Calculated properties

Formula	Symmetry	Case	Theory	Energy of substitution [eV]
Sc₈BiSb₅	I-4, #82	arsenic atom occupying an antimony lattice site (site 1 of 2), substituted fraction x = 1/10	r2SCAN	-0.6
Hf4ZrS10	P-3m1	In substituting for Hf (site 2 of 2), 1 in 12	rVV10	4.5